Computed values

formula	system	method	remark	result
OH-terminated α-cristobalite SiO2(101) with 4.9 single Si-OH groups per nm²	band of the O-H stretch of OH bonded to Si (one mode per cell) at the reacting site before the step O-SiMe3* + SiH2(NEt2)2 → O-SiH2(NEt2)* + SiMe3(NEt2) (earlier: SiMe3(NMe2) binds at O-H and loses NMe2 as HNMe2), 1.6 nm² surface cell	rev-vdW-DF2	such values missed their lab check in r2SCAN+rVV10	band position (harmonic approximation) 3653 cm⁻¹
otherwise H-covered Si(110)	band of the Si-H stretch of SiH bonded to two Cl and Ge (one mode per cell) at the reacting site after the step SiHCl3(g) → SiHCl2* + Cl* (at two bonded surface atoms (bare Ge and bare Ge)), 1.3 nm² cell	rev-vdW-DF2	the product may have lower forms	band position (harmonic approximation) 2175 cm⁻¹
hydroxyl-terminated monoclinic HfO2(-111) with 2.3 terminal and 2.3 bridged OH per nm²	band of the Mo-O stretch of O bonded to Mo (the lower in wavenumber of 2 such; one mode per cell) at the reacting site after the step O-H* + MoOCl4 → O-MoOCl3* + HCl, 1.3 nm² surface cell	r2SCAN+rVV10	such values missed their lab check in r2SCAN+rVV10; other bonds also changed, which the equation doesn't show; the product may have lower forms	band position (harmonic approximation) 928 cm⁻¹; harmonic frequency ω of the deuterated analog (D for H) 936 cm⁻¹
β-Si3N4(0001) with surface densities of 6.0 nm⁻² for NH2 and 6.0 nm⁻² for NH	band of the N-H stretch of weakly hydrogen-bonded NH bonded to two Si (one mode per cell) at the reacting site after the step N-H* + SiCl4 → N-SiCl3* + HCl, 1.5 nm² surface cell	r2SCAN+rVV10	such values missed their lab check in r2SCAN+rVV10; the product may have lower forms	band position (harmonic approximation) 3480 cm⁻¹; harmonic frequency ω of the deuterated analog (D for H) 2541 cm⁻¹
α-Al2O3(0001) surface without adsorbates	band of the antisymmetric deformation of CH3 bonded to N (mixed with the umbrella of CH3 bonded to N; 8 modes per cell) at the reacting site after the step SiMe2(NMe2)2 → SiMe2(NMe2)* + NMe2*, 1.4 nm² surface cell	PBEsol	such values missed their lab check in r2SCAN+rVV10; other bonds also changed, which the equation doesn't show; the product may have lower forms	intensity-weighted ⟨ν̃_harm⟩ 1425 cm⁻¹
(0001)-oriented hexagonal La2O3 with a hydroxylated surface (OH coverage: 10.0 nm⁻²)	band of the O-H stretch of OH bonded to two La (one mode per cell) at the reacting site after the step O-H* + HfCl4 → O-HfCl3* + HCl, 1.2 nm² surface cell	rev-vdW-DF2	such values missed their lab check in r2SCAN+rVV10; one of several forms of this termination; the product may have lower forms	band position (harmonic approximation) 3690 cm⁻¹
ZB gallium arsenide	substitutional Si on the Ga site complexed with a Ga vacancy, charge -2, Cs symmetry, local vibrational mode: the 2nd highest of 3	RPBE at r2SCAN's lattice	-	harmonic vibrational frequency (64-site supercell, single k-point) 358 cm⁻¹
wurtzite gallium nitride	substitutional In on the Ga site complexed with substitutional Li on the Ga site, charge -2, Cs symmetry, local vibrational mode: the 3rd highest of 9, mostly of atoms other than the defect's Li	RPBE at r2SCAN's lattice	may lie within the host's longitudinal optical band	harmonic wavenumber ν̃ 730 cm⁻¹
amorphous InGaZnO4 with 6.9 OH per nm²	band of the antisymmetric deformation of CH3 bonded to Al (4 modes per cell) at the reacting site before the step O-H* + O-AlMe2* → (O)2AlMe* + CH4 (earlier: AlMe3 monomer binds at O-H and loses Me as CH4), 1.2 nm² cell	PBEsol	such values missed their lab check in r2SCAN+rVV10; one small patch, and a learned potential made the glass	intensity-weighted ⟨ν̃_harm⟩ 1389 cm⁻¹